Computed values

InBP2 (#156), (11-20) surface, 5.4 Å thick film by PBEsol -> work function 5.0 eV
Ga2AlP3 (#119), (100) surface, 3.9 Å thick film by PBEsol -> specific surface energy 0.7 J/m2
InTe (P63/mmc), sheet, 3 layers by PBE+D3(BJ) -> ionization energy 4.9 eV
TaW (Cmmm), (010) surface, 6.9 Å film by MACE-MPA-0 (machine-learned potential) -> specific surface energy 2.8 J/m2